Simulation summary

Crystal & Space group & System & Theory & Remark & γ_surf [J/m^2] \\
\hline
(112̄0) La₂NiCuGe₂ surface & P6̄m2 & 4.2 Å film & DFT-LDA & doubtful: it includes the strain energy of another functional's geometry & 1.40 \\
(100) CdZn₂O₃ surface & I4̄m2 & 5.0 Å film & r2SCAN+D4 & - & 1.22 \\
(110) LaRhAl₂ surface & Cmcm & 11.8 Å film & MACE-MPA-0 (machine-learned potential) & - & 1.16 \\
(010) Hf₂N₂O surface & P2₁/m & 6.8 Å film & BEEF-vdW & doubtful: it includes the strain energy of another functional's geometry & 1.54 \\
(101̄0) Zr₂Ge surface & P6̄2m & 19.2 Å film & DFT (r2SCAN) & - & 1.95 \\
(010) La₃In₂Ga₂ surface & C2/m & 6.2 Å film & hybrid DFT (HSE06) & doubtful: it includes the strain energy of another functional's geometry & 0.96 \\
LaRuZn & P-62m & (10-10) surface, 18.0 Å film & hybrid DFT (HSE06) & doubtful: it includes the strain energy of another functional's geometry & 1.00 \\
(101̄0) Eu₂PBr surface & R3̄m & 6.1 Å film & hybrid DFT (HSE06) & doubtful: it includes the strain energy of another functional's geometry & 0.71 \\
(010) ordered Sc₀.₆Ga₀.₄N surface & Immm & 4.4 Å film & r2SCAN+D3(BJ) & - & 1.30 \\
(010) CoMnS₃ surface & P2₁/m & 6.5 Å film & DFT (r2SCAN) & doubtful & 0.86 \\
(0001) NbCo₂Ni surface & R3̄m & 6.2 Å film & vdW-DF2 & doubtful: it includes the strain energy of another functional's geometry & 2.11 \\
(100) KLiZnTe₂ surface & I4̄m2 & 4.3 Å film & hybrid DFT (HSE06) & - & 0.23 \\
(001) CrIrCo₂ surface & Cmcm & 8.0 Å film & N12 & doubtful: it includes the strain energy of another functional's geometry & 2.81 \\
(110) half-Heusler ZrNiGe surface & - & 4.1 Å film & DFT (PBEsol) & - & 2.15 \\
BaCrS3 & P63/mmc & (10-10) surface, 11.4 Å film & SevenNet-l3i5 (machine-learned potential) & - & 0.20 \\
(001) SrHN surface & Cmcm & 13.6 Å film & mBEEF & - & 0.32 \\